When a (110) film of SrLaAgIn (about 8 Å thick) is calculated with HISS+SOC, the density of states N(E) averaged over approximately E_F ± 0.2 eV is 0.622 states/eV per atom.

When the (1 0 0) facet of Co2 Ru1 Ta1 in I4/mmm (3.7 Å film) is calculated with DFT-LDA, the density of states N(E) averaged over approximately E_F ± 0.2 eV is 1.515 states/eV per atom, the spin polarization near the Fermi level is -29.56 % and the maximum spin magnetic moment on a single atom is 0.287 Bohr magnetons.

When a thin film exposing the (0001) face of Mg2 Pd4 Sc3 (about 9 Å thick (on the ordered crystal's own axes), with Y for the outermost Sc) is calculated with HSE06 hybrid DFT, the density of states N(E) averaged over approximately E_F ± 0.2 eV is 0.566 states/eV per atom.

We ran DFT (PBEsol) on the (10-10) facet of Ge1 Ni2 Y1 in P63/mmc (3.5 Å film) and found that its density of states N(E) averaged over approximately E_F ± 0.2 eV is 1.013 states/eV per atom.

We ran HSE06 hybrid DFT on the (1 0 1) facet of La2 Sb1 in P4/nmm (4.1 Å film) and found that its density of states N(E) averaged over approximately E_F ± 0.2 eV is 0.773 states/eV per atom.

We ran optB88-vdW on the (0 1 0) facet of N1 Nb1 Ta1 in P21/m (9.3 Å film) and found that its density of states N(E) averaged over approximately E_F ± 0.2 eV is 0.593 states/eV per atom.

When the (100) surface of Ca2Ni2Ge in C2/c (8.9 Å film) is calculated with r2SCAN+rVV10 (remark: doubtful), the density of states N(E) averaged over approximately E_F ± 0.2 eV is 0.582 states/eV per atom.

We ran HSE06 hybrid DFT on the (1 1 0) facet of S4 Sn1 Y5 in I4/m (12.5 Å film) and found that its density of states N(E) averaged over approximately E_F ± 0.2 eV is 0.360 states/eV per atom.

When the (11-20) facet of C1 Mg1 Ti2 in R-3m (6.1 Å film) is calculated with r2SCAN meta-GGA, the density of states N(E) averaged over approximately E_F ± 0.2 eV is 0.952 states/eV per atom.

We ran optPBE-vdW on Co5 Cr1 Ga4 in P4/mmm and found that its density of states N(E) averaged over approximately E_F ± 0.2 eV is 0.620 states/eV per atom, its spin polarization near the Fermi level is 51.37 % and its maximum spin magnetic moment on a single atom is 1.510 Bohr magnetons.

When the (010) surface of La6GeTe3S2 in C2/m (19.3 Å film) is calculated with HSE06 hybrid DFT, the density of states N(E) averaged over approximately E_F ± 0.2 eV is 0.390 states/eV per atom.

When the (100) surface of Ag5Cu2 in C2/m (14.2 Å film) is calculated with HSE06 hybrid DFT, the density of states N(E) averaged over approximately E_F ± 0.2 eV is 0.233 states/eV per atom.

We ran r2SCAN meta-GGA on the (010) surface of K2N2Cl in C2/m (6.3 Å film) and found that its density of states N(E) averaged over approximately E_F ± 0.2 eV is 0.488 states/eV per atom.

We ran r2SCAN meta-GGA on the (110) surface of FeRhPd in P4/nmm (5.7 Å film) and found that its density of states N(E) averaged over approximately E_F ± 0.2 eV is 0.929 states/eV per atom, its spin polarization near the Fermi level is -27.01 % and its maximum spin magnetic moment on a single atom is 3.345 Bohr magnetons.

We ran HSE06 hybrid DFT on Ba3 Ge4 in Immm and found that its density of states N(E) averaged over approximately E_F ± 0.2 eV is 0.411 states/eV per atom.

When the (1 0 1) facet of Mg4 Sb1 Sn1 in P4/mmm (11.8 Å film) is calculated with BEEF-vdW (remark: doubtful), the density of states N(E) averaged over approximately E_F ± 0.2 eV is 0.514 states/eV per atom.

We ran MS-B86bl on the (10-10) surface of PdAuSb2 in P-3m1 (11.1 Å film) (remark: doubtful) and found that its density of states N(E) averaged over approximately E_F ± 0.2 eV is 0.457 states/eV per atom.

We ran DFT (PBEsol) on the (10-11) facet of Cr6 Ta7 in R-3m (12.6 Å film) and found that its density of states N(E) averaged over approximately E_F ± 0.2 eV is 1.067 states/eV per atom.

When the (001) surface of Ba2TaS2Se2 in I4/mmm (16.1 Å film) is calculated with r2SCAN meta-GGA, the density of states N(E) averaged over approximately E_F ± 0.2 eV is 0.496 states/eV per atom.

When SrIrRh2Ga4 in R-3m is calculated with DFT (PBEsol), the density of states N(E) averaged over approximately E_F ± 0.2 eV is 0.398 states/eV per atom, the shear modulus (VRH average) is 54.73 GPa, the E_Hill is 138.6 GPa, the elastic stiffness constant C11 is 222.5 GPa, the elastic stiffness constant C12 is 89.28 GPa and the elastic stiffness constant C13 is 51.55 GPa.

When the (11-20) facet of Ni1 Rh1 Ru4 in P3m1 (4.0 Å film) is calculated with HISS, the density of states N(E) averaged over approximately E_F ± 0.2 eV is 0.719 states/eV per atom.

When the (1 0 0) facet of Ba1 Ir1 Rh1 Si2 in I-4m2 (6.1 Å film) is calculated with r2SCAN meta-GGA, the density of states N(E) averaged over approximately E_F ± 0.2 eV is 0.499 states/eV per atom.

We ran HSE06 hybrid DFT on the (1 1 0) facet of Ag1 Al1 La1 Y1 in F-43m (7.8 Å film) (remark: doubtful) and found that its density of states N(E) averaged over approximately E_F ± 0.2 eV is 0.481 states/eV per atom.

When the (11-20) facet of Hf2 Mg3 in R-3m (7.9 Å film) is calculated with HSE06 hybrid DFT (remark: doubtful), the density of states N(E) averaged over approximately E_F ± 0.2 eV is 0.678 states/eV per atom.

When a thin film exposing the (110) face of Al2 Fe1 Mn1 (about 8 Å thick, with Ru for the outermost Fe) is calculated with BEEF-vdW, the density of states N(E) averaged over approximately E_F ± 0.2 eV is 0.671 states/eV per atom, the spin polarization near the Fermi level is -37.12 % and the maximum spin magnetic moment on a single atom is 2.971 Bohr magnetons.

When the (1 0 0) facet of B1 Co2 in I4/mcm (7.4 Å film) is calculated with HSE06 hybrid DFT, the density of states N(E) averaged over approximately E_F ± 0.2 eV is 0.109 states/eV per atom, the spin polarization near the Fermi level is 37.78 % and the maximum spin magnetic moment on a single atom is 1.802 Bohr magnetons.

We ran HSE06 hybrid DFT on a thin film exposing the (111) face of Pd3 V1 (about 11 Å thick) and found that its density of states N(E) averaged over approximately E_F ± 0.2 eV is 0.379 states/eV per atom, its spin polarization near the Fermi level is 4.09 % and its maximum spin magnetic moment on a single atom is 2.121 Bohr magnetons.

We ran rev-vdW-DF2 on the (0 0 1) facet of Pt2 Ru1 in I4/mmm (5.8 Å film) (remark: doubtful) and found that its density of states N(E) averaged over approximately E_F ± 0.2 eV is 1.445 states/eV per atom.

When a thin film exposing the (100) face of Cr1 P2 (about 7 Å thick) is calculated with DFT (PBEsol), the density of states N(E) averaged over approximately E_F ± 0.2 eV is 0.576 states/eV per atom.

When the (100) surface of TaCo2Al5 in I4/mmm (7.8 Å film) is calculated with HSE06 hybrid DFT, the density of states N(E) averaged over approximately E_F ± 0.2 eV is 0.460 states/eV per atom.

When the (1 0 0) facet of Cu3 O5 Sr2 in Cmmm (3.9 Å film) is calculated with HISS, the density of states N(E) averaged over approximately E_F ± 0.2 eV is 0.329 states/eV per atom.

When the (1 1 0) facet of Mo3 Ta5 in P4/mmm (11.4 Å film) is calculated with r2SCAN meta-GGA, the density of states N(E) averaged over approximately E_F ± 0.2 eV is 0.729 states/eV per atom.